{"compound": "Au", "space_group": "R-3m, #166", "system": "(0001) face, 14.3 Å film", "method": "rev-vdW-DF2", "workfunction [eV]": 5.55, "measured": "Au (phase not stated): work function 5.1 eV (typical value, very clean surface)"}
{"compound": "Zr2O", "space_group": "P-3m1", "system": "(11-20) surface, 6.5 Å film", "method": "DFT (LDA)", "workfunction [eV]": 2.47}
{"compound": "ZrSeTe", "space_group": "P21/m", "system": "sheet, 1 layer", "method": "optB88-vdW", "workfunction [eV]": 5.08}
{"compound": "intermetallic Pd2AuCu2", "space_group": "C2/m, #12", "system": "(001) face, 4.3 Å film", "method": "DFT-PBEsol", "workfunction [eV]": 4.81}
{"compound": "FeIr2Pt", "system": "(100) film, about 8 Å thick", "method": "DFT-PBEsol", "workfunction [eV]": 5.32}
{"compound": "Y4CS3", "space_group": "I4/mmm, #139", "system": "(100) face, 10.8 Å film", "method": "DFT-PBEsol", "workfunction [eV]": 2.50}
{"compound": "intermetallic TiCoAl", "space_group": "I4mm, #107", "system": "(100) face, 8.5 Å film", "method": "HISS", "workfunction [eV]": 3.71}
{"compound": "TiWP2", "space_group": "P-3m1", "system": "(11-20) surface, 11.2 Å film", "method": "DFT-r2SCAN", "workfunction [eV]": 4.42}